Calculated properties

With hybrid DFT (HSE06), we obtain for SrCu (space group Cmcm, No. 63) a density of states within about 0.2 eV of the Fermi energy of 0.463 states/eV per atom and a mean Fermi speed of 5.931 10⁵ m/s. Calculations on LaNi2P2 (space group I4/mmm, No. 139) ((001)-plane biaxial strain: +2%, cell clamped out of plane) with DFT (r2SCAN) yield a density of states within about 0.2 eV of the Fermi energy of 0.417 states/eV per atom, a direction-averaged Drude plasma frequency of 4.105 eV, an unscreened plasma energy in the basal plane of 3.946 eV, a ħω_p,c of 4.408 eV, a direction-averaged resistivity scaling figure of merit (ρ_0λ) of 15.31 10⁻¹⁶ Ω m² and a basal-plane ρλ of 16.72 10⁻¹⁶ Ω m².